First-principles data

* Cl1 Lu1 O4 Sb2 (space group P4/mmm), N on the O site, 1 of 16 replaced: PBEsol (remark: doubtful) total spin moment ms of the cell 0.254 μB, largest local magnetic moment (spin contribution) 0.051 μB
* Al1 Mo2 W1 (space group P42/mmc), neutral Mo vacancy, 32 atoms per supercell, pure elements as reference: HSE06 (remark: doubtful: it includes the strain energy of another functional's geometry) E_f 4.10 eV
* Cd6 S2 Se5 Zn1 (space group R3m), In on the Cd site (site 1 of 6), 1 of 24 replaced: r²SCAN+D3(BJ)-ATM energy of substitution 0.87 eV
* KAgF3 (space group Pnma), (100) surface, 12.3 Å film: HISS computed Eg 0.00 eV